Formula & Symmetry & Case & experimental value & Theory & Result \\
\hline
ordered In$_{0.5}$Ga$_{0.5}$S$_{0.5}$Se$_{0.5}$ & R3m & zinc incorporated on the indium sublattice (Zn$_{In}$), 1 in 7 & - & PBE+D3(BJ) & lattice constant a 3.821 angstrom; lattice parameter c 23.43 angstrom; average of the 4 shortest interatomic distances from the doping site 2.382 angstrom; relative change in volume per atom -2.210 % \\
In5As3Sb2 & R3m & - & - & PBEsol & lattice constant a 4.432 angstrom; lattice parameter c 54.27 angstrom \\
GaAl2P3 & P3m1 & - & - & PBEsol & lattice constant a 3.862 angstrom; lattice parameter c 9.454 angstrom; crystallographic density D$_{x}$ 2.946 g/cm³; mean nearest-neighbour distance 2.363 angstrom; average distance between Ga and its 4 nearest neighbours 2.362 angstrom \\
Hf$_{2}$Zr$_{2}$CN$_{3}$ & R$\bar{3}$m & tin incorporated on the zirconium sublattice (Sn$_{Zr}$), 1 in 8 & - & r²SCAN & lattice constant a 3.258 angstrom; lattice parameter c 31.96 angstrom; average of the 6 shortest interatomic distances from the doping site 2.411 angstrom; relative change in volume per atom 1.824 % \\
Ge2SbAlTe5 & P3m1 & P substituting for Te (next to 6 Ge), 1 in 20 & - & rev-vdW-DF2 & lattice constant a 4.158 angstrom; lattice parameter c 16.73 angstrom; average of the 6 shortest interatomic distances from the doping site 2.723 angstrom; relative change in volume per atom -2.561 % \\
BiSbSeTe$_{2}$ & C2/m & - & - & PBE+D3(BJ) & lattice constant a 19.85 angstrom; unit cell dimension b 4.241 angstrom; lattice parameter c 7.362 angstrom; crystallographic density D$_{x}$ 7.180 g/cm³; mean nearest-neighbour distance 3.002 angstrom; lattice parameter β (conventional cell) 97.02 deg \\
ordered Mg$_{0.5}$Zn$_{0.5}$Se & - & (11-20) film, about 8 Å thick & - & PBEsol & lattice constant a 6.713 angstrom; unit cell dimension b 7.071 angstrom; mean nearest-neighbour distance 2.434 angstrom; thickness between the outermost atoms 6.696 angstrom \\
ordered AgGa$_{0.5}$Al$_{0.5}$O$_{2}$ & P$\bar{3}$m1 & - & - & PBE & lattice constant a 2.976 angstrom; lattice parameter c 12.45 angstrom; crystallographic density D$_{x}$ 6.548 g/cm³; mean nearest-neighbour distance 2.017 angstrom; shortest nearest-neighbor distance 1.961 angstrom \\
hcp Ru & - & - & a = 2.71, c = 4.28 Å (hexagonal), density = 12.45 g/cm³ (hexagonal) & PBEsol & lattice constant a 2.692 angstrom; lattice parameter c 4.245 angstrom; crystallographic density D$_{x}$ 12.60 g/cm³; mean nearest-neighbour distance 2.631 angstrom; shortest nearest-neighbor distance 2.631 angstrom \\
HfB$_{2}$ & Cmmm & - & HfB2 (P6/mmm): density = 11.21 g/cm³ & PBE & lattice constant a 3.144 angstrom; unit cell dimension b 5.447 angstrom; lattice parameter c 3.492 angstrom; crystallographic density D$_{x}$ 11.11 g/cm³; mean nearest-neighbour distance 2.050 angstrom; average distance between Hf and its 12 nearest neighbours 2.519 angstrom \\
ordered Zr$_{0.5}$Ti$_{0.5}$Si$_{2}$ & Pmmn & - & - & LDA & lattice constant a 3.572 angstrom; unit cell dimension b 3.592 angstrom; lattice parameter c 13.95 angstrom; crystallographic density D$_{x}$ 4.666 g/cm³; mean nearest-neighbour distance 2.513 angstrom; shortest nearest-neighbor distance 2.385 angstrom \\
Li2ZnSi3 & Cm & In substituting for Si (next to 3 Li and 4 Si), 1 in 12 & - & PBE & lattice constant a 7.111 angstrom; unit cell dimension b 4.103 angstrom; lattice parameter c 6.665 angstrom; average of the 7 shortest interatomic distances from the doping site 2.728 angstrom; relative change in volume per atom 3.494 % \\
Mo3Fe3Al2C2 & P-4m2 & Cr substituting for Mo (site 2 of 2), 16.7% Cr & - & PBE & lattice constant a 3.956 angstrom; lattice parameter c 7.918 angstrom; average of the 2 shortest interatomic distances from the doping site 1.874 angstrom; relative change in volume per atom -2.244 % \\
C15 CaAl$_{2}$ & - & - & a = 8.04 Å (C15 (Cu2Mg type), diffraction) & r²SCAN & lattice constant a 7.980 angstrom \\
ordered ScIn$_{0.5}$Al$_{0.5}$O$_{3}$ & R3 & cerium incorporated on the scandium sublattice (Ce$_{Sc}$) (site 1 of 2), 1 in 8 & - & PBEsol & lattice constant a 5.309 angstrom; lattice parameter c 13.88 angstrom; average of the 6 shortest interatomic distances from the doping site 2.304 angstrom; relative change in volume per atom 2.833 % \\
Bi$_{2}$Te$_{2}$S & - & sheet & - & PBE & lattice constant a 4.286 angstrom; thickness between the outermost atoms 7.095 angstrom \\
Ba$_{6}$N$_{2}$SbBi & P$\bar{6}$m2 & oxygen incorporated on the nitrogen sublattice (O$_{N}$), 1 in 6 & - & PBE & lattice constant a 7.671 angstrom \\
ordered W$_{0.5}$Mo$_{0.5}$Co$_{3}$ & P$\bar{6}$m2 & nickel incorporated on the cobalt sublattice (Ni$_{Co}$) (site 1 of 2), 5.56% Ni & - & PBE & lattice constant a 5.106 angstrom; lattice parameter c 4.089 angstrom; average of the 12 shortest interatomic distances from the doping site 2.541 angstrom; relative change in volume per atom 0.117 % \\
WMo$_{2}$ & C2/m & manganese incorporated on the molybdenum sublattice (Mn$_{Mo}$) (next to 4 Mo and 4 W), 1 in 24 & - & PBEsol & lattice constant a 9.395 angstrom; unit cell dimension b 4.422 angstrom; lattice parameter c 5.424 angstrom; average of the 8 shortest interatomic distances from the doping site 2.700 angstrom; relative change in volume per atom -0.603 % \\
AlGaNP & P3m1 & - & - & PBEsol & lattice constant a 3.499 angstrom; lattice parameter c 5.819 angstrom; crystallographic density D$_{x}$ 3.813 g/cm³; mean nearest-neighbour distance 2.034 angstrom; average distance from Al to the nearest atom 1.886 angstrom; average distance from Ga to the nearest atom 2.097 angstrom \\
TiWGa$_{6}$ & C2/m & - & - & PBE & lattice constant a 9.466 angstrom; unit cell dimension b 3.786 angstrom; lattice parameter c 7.625 angstrom; crystallographic density D$_{x}$ 8.627 g/cm³; mean nearest-neighbour distance 2.681 angstrom; lattice parameter β (conventional cell) 113.7 deg \\
YSc$_{2}$In$_{2}$N$_{5}$ & Imm2 & - & - & r²SCAN & lattice constant a 3.285 angstrom; unit cell dimension b 4.681 angstrom; lattice parameter c 16.34 angstrom \\
ordered MgS$_{0.75}$Te$_{0.25}$ & P3m1 & chlorine incorporated on the sulfur sublattice (Cl$_{S}$) (site 3 of 3), 8.33% Cl & - & PBEsol & lattice constant a 4.201 angstrom; lattice parameter c 13.22 angstrom; average of the 4 shortest interatomic distances from the doping site 2.651 angstrom; relative change in volume per atom 1.532 % \\
HfZrO4 & Pmmn & Y substituting for Zr, 1 in 8 & - & PBEsol & lattice constant a 3.594 angstrom; unit cell dimension b 3.589 angstrom; lattice parameter c 10.34 angstrom; average of the 4 shortest interatomic distances from the doping site 2.207 angstrom; relative change in volume per atom 0.894 % \\